Simulation summary

Ce<sub>2</sub>SrO<sub>4</sub> [Cc] / DFT-HSE06 / calculated electronic band gap 3.37 eV
spinel ZnIn2O4 [Fd-3m] / DFT-r2SCAN / calculated electronic band gap 1.92 eV
MnLi<sub>17</sub>N<sub>6</sub> [Pmm2] / DFT-HSE06 / calculated electronic band gap 0.00 eV
T′-phase CuLa<sub>2</sub>O<sub>4</sub> / r2SCAN+U+rVV10 / calculated electronic band gap 0.74 eV
BaSrSi3O8 [P21/c] / DFT-HSE06 / calculated electronic band gap 6.12 eV
CaZnC<sub>2</sub>O<sub>6</sub> [P-4] / PBE0 / calculated electronic band gap 7.03 eV
La3Si6N11 [P4bm] / DFT-HSE06 / calculated electronic band gap 4.35 eV
Ba7I2F12 [P-6] / DD-r2SCANH with spin-orbit coupling / calculated electronic band gap 7.31 eV
VTl<sub>3</sub>O<sub>4</sub> [Imm2] / DFT-HSE06 / calculated electronic band gap 3.37 eV
ReAg<sub>3</sub>O<sub>4</sub>Te [P2<sub>1</sub>3] / DFT-HSE06 / calculated electronic band gap 2.09 eV
Zr<sub>5</sub>H<sub>4</sub>S<sub>2</sub> [I4/mmm] / DFT-HSE06 / calculated electronic band gap 0.00 eV
WBi<sub>2</sub>O<sub>6</sub> [C2/m] / DFT-HSE06 / calculated electronic band gap 3.15 eV
Ta<sub>7</sub>Y<sub>3</sub>O<sub>22</sub> [P-31c] / DFT-HSE06 / calculated electronic band gap 5.47 eV
SnAg<sub>2</sub>RaS<sub>4</sub> [Ama2] / DD-r2SCANH with spin-orbit coupling / calculated electronic band gap 2.39 eV
La2YMgSiN5 [P-1] / DFT-HSE06 / calculated electronic band gap 1.16 eV
Cu<sub>6</sub>PbO<sub>8</sub> [Fm-3m] / r2SCAN+U / calculated electronic band gap 0.95 eV